formula; symmetry; case; functional; surface energy per unit area [J/m²]
MgTl2SiTe4; I-42m; (100) surface, 4.2 Å film; r2SCAN; 0.22